Computed values

We ran r²SCAN on tetragonal BaIn₄Ge₂Si [P4/mmm] and found that its electronic density of states near the Fermi level (within about 0.2 eV) is 0.362 states/eV per atom.
We ran GGA-PBEsol on trigonal CoPdAg₂In [P3m1] (under biaxial strain of +1.6% in the (0001) plane) and found that its magnetic moment per atom is 0.38 Bohr magnetons per atom.
We ran DFT-LDA on AuCd-type NbPt and found that its formation enthalpy is -0.65 eV/atom.
We ran SevenNet-0 (machine-learned potential) on tetragonal SrMgPt₂Al [I4̄m2] and found that its elastic stiffness coefficient c44 is 25.31 GPa, its polycrystalline Poisson's ratio ν (Hill average) is 0.387, its polycrystalline P-wave velocity is 3.701 km/s, its shear sound speed (polycrystalline) is 1.591 km/s and its Debye temperature derived from elastic moduli is 193.8 K.